DFT-PBEsol gives the anatase polymorph of TiO₂ with substitution of 1 Ti by Er and 1 O by F in every 16 formula units (lowest-energy configuration found, zero stress, space group Pm, axes of the ideal anatase cell with a ≤ b) (remark: the same calculation in PBEsol on the r2SCAN+rVV10 structure missed its lab check) an ion-clamped dielectric constant in the a direction of 6.30, an optical dielectric constant along the b axis of 6.48 and a high-frequency dielectric constant along c of 5.93.
DFT-PBEsol gives anatase TiO₂ with 3 Ti replaced by B plus 1 B interstitial per 16 f.u. (most favorable arrangement found, P1 symmetry, no external stress, a ≤ b in the ideal anatase frame) (remark: the same calculation in PBEsol on the r2SCAN+rVV10 structure missed its lab check) an ion-clamped dielectric constant in the a direction of 5.69, an optical dielectric constant along the b axis of 5.37 and a high-frequency dielectric constant along c of 5.55.
DFT (LDA) predicts that Ruddlesden-Popper Sr5Ti4O13 with 1 La for Sr and 1 Na for Sr in 2 formula units (lowest arrangement found, stress-free, space group C2, the ideal Ruddlesden-Popper cell's axes a ≤ b) (remark: the same calculation in PBEsol on the r2SCAN+rVV10 structure missed its lab check; its symmetry isn't settled) has an ion-clamped dielectric constant in the a direction of 5.78, an optical dielectric constant along the b axis of 5.78 and a high-frequency dielectric constant along c of 5.37.
DFT (LDA) gives CaTiO₃ (perovskite, 8 f.u.) with In-for-Ti substitution (×2) and O vacancy (×1) (lowest-energy configuration found, zero stress, space group P1, pseudocubic axes with a ≤ b ≤ c) (remark: the same calculation in PBEsol on the r2SCAN+rVV10 structure missed its lab check) an ion-clamped dielectric constant in the a direction of 5.50, an optical dielectric constant along the b axis of 5.30 and a high-frequency dielectric constant along c of 5.39.
DFT-PBEsol predicts that layered perovskite Sr₅Ti₄O₁₃ (Ruddlesden-Popper type) with Pb occupying 4 of the Sr sites in every 2 formula units (lowest-energy arrangement found, stress-free, space group P1̄, axes of the ideal Ruddlesden-Popper cell with a ≤ b) (remark: the same calculation in PBEsol on the r2SCAN+rVV10 structure missed its lab check) has an ion-clamped dielectric constant in the a direction of 6.75, an optical dielectric constant along the b axis of 6.26 and a high-frequency dielectric constant along c of 6.61.
DFT (LDA) gives 16-formula-unit rock-salt MgO supercell with 1 Al_Mg and 1 N_O (most favorable arrangement found, cell and ions relaxed, space group I4mm, referred to pseudo-cubic axes a ≤ b ≤ c) (remark: the same calculation in PBEsol on the r2SCAN+rVV10 structure missed its lab check) an ion-clamped dielectric constant in the a direction of 3.25, an optical dielectric constant along the b axis of 3.23 and a high-frequency dielectric constant along c of 3.23.
DFT (LDA) predicts that Ruddlesden-Popper Sr5Hf4O13 (stress-free, space group Cmc21, the ideal Ruddlesden-Popper cell's axes a ≤ b) (remark: the same calculation in PBEsol on the r2SCAN+rVV10 structure missed its lab check) has an ion-clamped dielectric constant in the a direction of 4.34, an optical dielectric constant along the b axis of 4.34 and a high-frequency dielectric constant along c of 4.30.